Calculations on KBeGaCl4 (P21/m) with r2SCAN+rVV10 yield a theoretical VBM–CBM gap of 4.55 eV.